r²SCAN gives the (010) surface plane of orthorhombic La2AlSi (Pmc21, #26) (6.1 Å slab) a specific surface energy of 1.1 J m⁻².

r²SCAN gives the (110) surface plane of monoclinic Cs5H4Br (C2/m, #12) (13.0 Å slab) a specific surface energy of 0.2 J m⁻².

MACE-MPA-0 (machine-learned potential) gives the (110) surface plane of tetragonal Ti5Te4 (I4/m, #87) (7.1 Å slab) a specific surface energy of 0.5 J m⁻².

HSE gives the (11-20) surface plane of trigonal Mo3RuCo2Si3 (P3m1, #156) (5.9 Å slab) (remark: doubtful: it includes the strain energy of another functional's geometry) a specific surface energy of 2.4 J m⁻².

HSE gives the (10-10) surface plane of hexagonal MgFe2 (P63/mmc, #194) (4.1 Å slab) (remark: doubtful: it includes the strain energy of another functional's geometry) a specific surface energy of 1.2 J m⁻².

r2SCAN+rVV10 gives the (101) surface plane of tetragonal Hf4FePt (P4/mcc, #124) (4.2 Å slab) a specific surface energy of 2.2 J m⁻².

HSE predicts that the (100) surface plane of tetragonal Zr4TiIn3 (I4/mmm, #139) (10.8 Å slab) (remark: doubtful: it includes the strain energy of another functional's geometry) has a specific surface energy of 1.5 J m⁻².

LDA predicts that the (11-20) surface plane of rock-salt tin telluride (Fm-3m, #225) (8.9 Å slab) (remark: doubtful: it includes the strain energy of another functional's geometry) has a specific surface energy of 0.4 J m⁻².